Computed values

Calculations on Cs2NaAlBr6 in Fm-3m with TM yield an average volume per atom of 31.2 Å^3/atom.
Calculations on TiTaGaC in P-3m1 (biaxially strained by -1.5% in the (0001) plane) with HISS yield an average volume per atom of 13.4 Å^3/atom.
Calculations on InMnVF6 in P312 with PBEsol yield an elastic tensor component C44 of 10.42 GPa, a largest on-site spin moment of 4.322 μ_B, a VRH Poisson's ratio of 0.355, a longitudinal sound velocity v_l (polycrystalline) of 3.632 km s⁻¹, a v_t (polycrystal) of 1.721 km s⁻¹ and an elastic Debye temperature θ_D of 226.6 K.
With PBEsol, we obtain for hexagonal Pd2Ge (biaxially strained by +3% in the (0001) plane) (remark: without LO-TO splitting) a highest optical phonon frequency at Γ of 229 cm-1.
Calculations on KHfO3 in C2/m with HSE06 yield a calculated lowest direct band-gap energy E_dir of 5.730 eV.
Calculations on Li2PdSb in F-43m with PBEsol yield a mean density of states in a window of roughly ±0.2 eV centred on E_F of 0.308 states/eV per atom, a mean magnitude of the group velocity on the Fermi surface of 8.162 10⁵ m/s, an orientationally averaged unscreened plasma frequency of 6.013 eV and an orientation-averaged ρλ product of 11.56 10⁻¹⁶ Ω m².
With HSE06, we obtain for Mg3Sc6Hf2Ti in Cmmm an average volume per atom of 23.1 Å^3/atom.
Calculations on SnGe2SiS8 in P-4 with HISS yield a calculated VBM–CBM gap of 4.32 eV.
With r2SCAN, we obtain for RaSrPd2O6 in P3m1 an average volume per atom of 15.1 Å^3/atom.
With r2SCAN+rVV10, we obtain for Ti2PdNi3Al2 in P-4m2 a formation energy of -0.65 eV per atom.
With PBEsol, we obtain for Zr2N in I41/amd (remark: without LO-TO splitting) a highest optical phonon frequency at Γ of 549 cm-1.
With r2SCAN, we obtain for Mo2AlRh in Cmmm (using the Mo2IrRh cell parameters) a mean density of states in a window of roughly ±0.2 eV centred on E_F of 0.699 states/eV per atom, a mean magnitude of the group velocity on the Fermi surface of 3.898 10⁵ m/s, an orientationally averaged unscreened plasma frequency of 5.433 eV and an orientation-averaged ρλ product of 9.256 10⁻¹⁶ Ω m².
Calculations on Fr2Ag3Au3S4 in P-1 with HSE06 (remark: doubtful: it includes the strain energy of another functional's geometry) yield a mixing enthalpy with respect to P-3m1 FrAg3S2 and P-3m1 FrAu3S2 of -11.67 meV atom⁻¹.
With r2SCAN, we obtain for Na3O4F in I4/mmm an average volume per atom of 11.9 Å^3/atom.
With vdW-DF3-opt1, we obtain for SrBa2PbTeSe3 in Pm a formation energy of -1.64 eV per atom.
Calculations on Rb3K3Hg3Te2Se in Imm2 with r2SCAN yield an average volume per atom of 36.3 Å^3/atom.